We ran r2SCAN on V5Ni2Ru intermetallic in Pmm2 and found that its bulk modulus is 222 GPa.
When the cesium titanium oxide Cs18Ti4O17 in P-1 is calculated with r2SCAN, the bulk modulus is 26 GPa.
When LiMgMnIn12Ga2As16 in Fmm2 is calculated with r²SCAN+rVV10, the bulk modulus is 57 GPa.
When the platinum bismuth antimonide Pt3BiSb2 in Cmcm is calculated with PBEsol, the bulk modulus is 134 GPa.
When Hf2Zr7InC8Sb in P3m1 is calculated with r2SCAN, the bulk modulus is 178 GPa.
When Mg3SiO in P4/mbm is calculated with r²SCAN+rVV10, the bulk modulus is 87 GPa.
We ran r²SCAN+U on the calcium copper cobalt oxide Ca7Cu16CoO32 in P1 and found that its bulk modulus is 132 GPa.
We ran r2SCAN on the strontium titanium oxide SrTi3O7 in P2_1/m and found that its bulk modulus is 83 GPa.
When YPd6Sn intermetallic in Fm-3m is calculated with r2SCAN, the bulk modulus is 152 GPa.
We ran r2SCAN on the rubidium sodium lutetium oxide RbNaLu2O4 in P6_3/mmc and found that its bulk modulus is 96 GPa.
We ran r2SCAN on Ti2V2Mo6ZnGe3C8 in Aem2 and found that its bulk modulus is 231 GPa.
We ran r²SCAN+rVV10 on the cesium iridium silicide CsIr2Si2 in I4/mmm and found that its bulk modulus is 53 GPa.